Computed values

O-vacancy defect near the interface of an amorphous SiO$_{2}$ film on amorphous InGaZnO$_{4}$ (model #2), 2-coordinated site (all Si) in amorphous SiO$_{2}$, 3.0 Å away from interface 2 | DFT-HSE06 (remark: one site in one model) | total spin magnetization in charge state +2 0.00 μ_B | minimum Si–Si distance across the vacancy (q = +2) 3.16 Å
in-plane F_Se + V_Se pair in a suspended 2H-WSe$_{2}$ monolayer | DFT-HSE06 (remark: the same atoms are lower as another defect; such sites, shapes and spins missed their lab check) | overall spin moment when the charge is +1 0.0 μ_B | shortest F–W interatomic distance at charge +1 2.17 Å | Bader (QTAIM) charge of the F atom, q = +1 -0.75 e | overall spin moment when the charge is 0 1 μ_B | shortest F–W interatomic distance at charge 0 2.21 Å | Bader (QTAIM) charge of the F atom, q = 0 -0.76 e